Calculated properties

r²SCAN+rVV10 predicts that a free-standing (100) film of 8 cation layers cut from tetragonal (P42/nmc) Hf0.5Zr0.5O2 (indexed on a 3.6 × 3.6 × 5.2 Å cell, Hf and Zr in alternate planes, at -1.5% biaxial strain, bare) (remark: not checked against measurements; the film left that phase as it relaxed, and what it became depends on the search) has a spacing between cation layers 1 and 2 (counted from the surface, mean of both faces) of 1.216 Å, a spacing between cation layers 2 and 3 (counted from the surface, mean of both faces) of 2.462 Å, a spacing between cation layers 3 and 4 (counted from the surface, mean of both faces) of 1.370 Å and a spacing between cation layers 4 and 5 (counted from the surface, mean of both faces) of 2.346 Å.
r²SCAN gives an O atom (bonded to 1 In and 2 Ga; 3.52 Å from the defect) at an O vacancy holding one H (charge +1; as H on metal; the missing O was bonded to 1 In, 1 Ga and 2 Zn; nearest metals Zn at 1.9 Å, Zn at 1.9 Å, In at 2.3 Å, Ga at 2.9 Å and Ga at 3.6 Å) in amorphous In-Ga-Zn oxide (In:Ga:Zn = 1:1:2) (remark: not checked against measurements; a learned potential made the glass; without the cell's charged background, about 0.2 eV higher per unit of positive charge; with the core hole its sign may differ) an initial-state O 1s binding-energy shift (relative to its element's mean in the defect-free film) of -0.19 eV and an initial-state O 1s binding-energy shift (relative to the same atom without the defect) of 0.22 eV.